First-principles data

ωB97X-D3(BJ) gives gaseous Co(EtCp)⁺ (quartet, cation of: (ethylcyclopentadienyl)cobalt) a shortest Co-C distance (center to ligand) of 2.136 Å and a longest Co-C distance (center to ligand) of 2.170 Å.
ωB97X-D3(BJ) predicts that gaseous CoCp(PH3)⁻ (doublet, anion of: (cyclopentadienyl)(phosphine)cobalt) has a shortest Co-C distance (center to ligand) of 2.146 Å, a longest Co-C distance (center to ligand) of 2.377 Å, a Co-P distance of 2.005 Å and a Cp-Co-P angle of 160 degrees.